the reaction 3 IrSi(s) + SiH3Cl(g) → 3/4 Ir4Si5(s) + 1/4 SiCl4(g) + 3/2 H2(g) by rev-vdW-DF2 (remark: not checked against measurements) -> E_elec(products) − E_elec(reactants) -0.57 eV, Gibbs free energy of reaction at 200 °C and 1 bar partial pressure of each gas -0.82 eV, Gibbs free energy of reaction at 300 °C and 1 bar partial pressure of each gas -0.86 eV, Gibbs free energy of reaction at 400 °C and 1 bar partial pressure of each gas -0.91 eV
gaseous SiF2(OH)⁻, singlet, anion of: difluoro(hydroxo)silicon by ωB97X-D3(BJ) -> center-to-ligand Si-F separation 1.692 Å, d(Si–O) 1.718 Å, F-Si-F bond angle 95 degrees, angle subtended at Si by F and O 98 degrees
O vacancy next to 2 substitutional N on 2 neighboring O sites, near the interface of amorphous HfO2 on amorphous InGa3Zn2O8, 0.7 Å into the amorphous InGa3Zn2O8 from interface 1 by DFT-HSE06 (remark: one site in one model; the defect moves or rebonds away from this site) -> net spin moment, q = +3 1 μ_B, largest atomic Hirshfeld spin population, on N, charge state +3 0.62 μ_B
Si, carbon interstitial neighboring a substitutional boron dopant (C(i)–B(Si)), charge 0, spin 1/2, about C2v symmetry, nucleus: Si with 4 Si at 2.34 to 2.36 Å, 6.57 Å from the atom with the most spin, mean of 4 alike by DD-PBE0 on HSE06 geometries (remark: rough, as it's sensitive to the k-mesh; the isotropic part lacks core polarization) -> isotropic ²⁹Si hyperfine parameter A_iso -5.75 MHz, axial component b of the ²⁹Si hyperfine tensor (A∥ = a + 2b) -0.41 MHz
bare β-Si3N4 (0001) surface, C atom (in C9H24HfN3; bonded to 3 H, C and Hf) of the adsorbed product of the step Hf(NEtMe)4 → Hf(NEtMe)3* + NEtMe*, coverage 0.67 per nm² by r2SCAN ΔSCF on r2SCAN+rVV10 geometries (remark: its lab check passed, but had no case like this; the surface is metastable, as it has a lower form; the product may have lower forms) -> C 1s XPS binding energy referred to the vacuum level of the surface before adsorption and calibrated to a single measured peak 291.62 eV
Si vacancy near the interface of SiO2 on the polar faces of 4H-SiC (model 4), 3.8 Å into the 4H-SiC from interface 2, the C face, (000-1), of 4H-SiC against SiO2, at a site bonded to 4 C by DFT-HSE06 (remark: one site in one model; the defect moves or rebonds away from this site; this method missed its lab check; includes rebonding) -> fixed-geometry 0 → -1 level above the valence-band edge of 4H-SiC 2.96 eV, Franck-Condon relaxation energy in charge state -1 after the vertical transition from 0 0.89 eV, fixed-geometry -1 → 0 level above the valence-band edge of 4H-SiC 1.03 eV, Franck-Condon relaxation energy in charge state 0 after the vertical transition from -1 1.04 eV, configuration coordinate displacement ΔQ for the 0/-1 transition 9.6 amu^½ Å
isolated neutral B–Cd diatomic system, lowest electronic state found, relative to the separate atoms by scalar-relativistic r2SCAN (remark: not checked against measurements) -> energy relative to the separated atoms at R = 0.125 Å 10927.7 eV, energy relative to the separated atoms at R = 0.15 Å 7948.2 eV, energy relative to the separated atoms at R = 0.2 Å 4703.9 eV, energy relative to the separated atoms at R = 0.25 Å 2976.2 eV, energy relative to the separated atoms at R = 0.3 Å 1955.9 eV, energy relative to the separated atoms at R = 0.35 Å 1335.7 eV
elementary step RuH2(PF3)* → RuH2* + PF3* on the Ru/Si-terminated (110) surface of RuSi in the CsCl structure type by rev-vdW-DF2 (remark: this method missed its lab check; no saddle was found on the path) -> activation energy along the proposed path, from the adsorbed reactant 0.61 eV
amorphous multicomponent oxide with In, Ga and Zn cations in a mole ratio of 1:3:6, Ga atom (with a share of the trapped electrons; neighbours O at 1.82, 1.85 and 1.91 Å; nearest metal Zn at 2.59 Å; 1.65 Å from the defect) at an O vacancy (charge 0; the missing O was bonded to 2 Ga and 2 Zn; nearest metals Ga at 1.4 Å, Ga at 1.6 Å, Zn at 2.1 Å, Zn at 2.5 Å and Zn at 3.3 Å) by HSE06 on r2SCAN geometries (remark: such values missed their lab check; a learned potential made the glass) -> NQCC C_Q for Ga-71 16.2 MHz, asymmetry parameter η of the electric field gradient tensor 0.14
OH-terminated amorphous SiO2 (4.1 OH nm⁻²), bis(cyclopentadienyl)dimethylhafnium adsorbed on a full inhibitor layer of (dimethylamino)trimethylsilane (bound by SiMe3(NMe2) + H* → SiC3H9* + C2H7N; 2.8 per nm²), less one molecule per cell,, 1.45 nm² cell by transition-state theory on optB88-vdW//r2SCAN+rVV10 (remark: not checked against measurements; one patch of a glass that a learned potential made; the slab has a lower form; with estimated vibrations) -> activation energy of non-dissociative desorption at 250 °C (Arrhenius) 0.92 eV, decadic logarithm of the molecular desorption rate constant in s⁻¹ at 150 °C 6.8, decadic logarithm of the molecular desorption rate constant in s⁻¹ at 250 °C 8.9, decadic logarithm of the molecular desorption rate constant in s⁻¹ at 350 °C 10.3
borophosphosilicate glass with three B and two P to 14 Si (modelled as Si28B6P4O75), reaction P-O + H2 → P-H + H-O of one molecule with one P-O bond, at one 1.57 Å bond picked as typical, with the attacked P bonded to 4 O, and the leaving O to 1 P and 1 Si at an angle of 128° to the bond by r2SCAN on r2SCAN+rVV10 geometries (remark: barely checked against measurements; the glass is a bond-switching model; probably about 0.2 eV too low, to judge by coupled cluster on molecules; the highest of 2 saddles; the H passes by way of another atom; a higher saddle may lie on the way) -> E(TS) − E(free molecule) − E(empty glass) 2.23 eV, barrier to reaction from the molecule's energetically most favourable state beside the bond 2.24 eV
amorphous InGaZnO4 (cooled at 270 K/ps), Zn atom (bonded to 4 O at 1.89 to 2.11 Å) (the highest in coupling of 3 such), defect-free, quenched sample 8 by LAK on r2SCAN geometries (remark: such values missed their lab check; a learned potential made the glass) -> C_Q(⁶⁷Zn) 33.0 MHz
wurtzite AlN (P63mc), Cl on N's site, charge +1, spin 1/2, about Cs symmetry, nucleus: Al with 4 N at 1.86 to 1.90 Å, 4.91 Å from the atom with the most spin, mean of 2 alike by DD-PBE0 on HSE06 geometries (remark: the isotropic part lacks core polarization) -> ²⁷Al Fermi contact coupling A_iso 35.6 MHz, ²⁷Al anisotropic hyperfine constant b (A∥ = a + 2b) 1.58 MHz
a-GaZnO (Ga:Zn = 1:5), O atom (bonded to 4 Zn at 1.94 to 2.21 Å), defect-free, quenched sample 2 by DFT-r2SCAN (remark: such values missed their lab check; a learned potential made the glass) -> ¹⁷O quadrupole coupling constant (C_Q) 2.51 MHz, asymmetry parameter η of the electric field gradient tensor 0.18
reaction chain-C6* → CCCCC* + C* on Si-terminated MnP-type RhSi(011) (axes b < a < c), chain-C6: a chain of bare carbon atoms by RPBE//rev-vdW-DF2 -> barrier height from the adsorbed reactant to the transition state 2.14 eV
1,2,4-triazole adsorbed on hydroxylated monoclinic ZrO2(-111), with 4.5 bridging OH per nm², coverage 0.75 per nm², intact by r2SCAN+rVV10 -> substrate deformation energy E_def,sub 0.21 eV, adsorbate strain energy (distortion/interaction analysis) 0.06 eV, adsorbate-surface interaction energy E_int at the adsorbed geometry -1.73 eV, adsorption energy contribution from nonlocal vdW correlation -0.30 eV